[DFT (PBEsol)] SrAuZnGa₂ (I4̄m2), Hᵢ⁰, 25-atom host supercell, chemical potentials taken from the elemental phases: E_f = 0.04 eV
[DFT (r2SCAN)] MgSnC₂O₆ (R3̄), V(O)⁰, 40-atom host supercell, chemical potentials taken from the elemental phases: E_f = 4.67 eV
[rMS-RPBEl] Y₃Sc₂AlN₆ (C2/m), Sc(Y)⁰ (site 2 of 2), 36-atom host supercell, chemical potentials taken from the elemental phases (remark: doubtful: it includes the strain energy of another functional's geometry): E_f = -0.56 eV
[DFT (PBEsol)] Ta7W5 (Cmmm), neutral Ta-on-W antisite (next to 8 Ta), 24-atom cell, W-rich: E_f = 0.42 eV
[hybrid DFT (HSE06)] Hf₂Pd (Fd3̄m), Pdᵢ⁰, Hf-rich limit, 24-atom supercell (remark: doubtful: it includes the strain energy of another functional's geometry): E_f = 2.50 eV
[PET-OMat-S (machine-learned potential)] MnAu₄Al₂ (I4/mmm), V(Mn)⁰, 28-atom host supercell, chemical potentials taken from the elemental phases: E_f = 0.56 eV
[r2SCAN+rVV10] LaAl3Si (I4mm), neutral Al vacancy (4-fold site), 25-atom cell, from the pure elements (remark: doubtful: it includes the strain energy of another functional's geometry): E_f = 0.64 eV
[DFT (r2SCAN)] Sr₄Ca₃Au₂ (C2/m), V(Sr)⁰ (15-fold site), 27-atom host supercell, chemical potentials taken from the elemental phases: E_f = 1.18 eV
[DFT (r2SCAN)] In₆GaAlN₈ (Pm), V(N)⁰ (site 7 of 8), 32-atom host supercell, chemical potentials taken from the elemental phases: E_f = 3.20 eV
[hybrid DFT (HSE06)] CaLa2Pt2 (P4/mbm), neutral La vacancy, 30-atom cell, from the pure elements (remark: doubtful: it includes the strain energy of another functional's geometry): E_f = 2.53 eV
[hybrid DFT (HSE06)] BaPd4Bi2 (P42/mnm), neutral Pd-on-Ba antisite, 28-atom cell, from the pure elements (remark: doubtful: it includes the strain energy of another functional's geometry): E_f = 1.82 eV
[DFT (r2SCAN)] Ir3RhIn4 (I4/mmm), neutral In-on-Ir antisite (14-fold site), 32-atom cell, from the pure elements: E_f = 1.87 eV